{"compound": "barium calcium zinc oxide (BaCaZn₄O₆)", "space_group": "C2/m", "method": "vdW-DF2", "remark": "doubtful: it includes the strain energy of another functional's geometry", "energy of mixing ΔE_mix (reference states: BaZn₂O₃ and CaZn₂O₃, both in space group Immm) [meV per atom]": 32.25}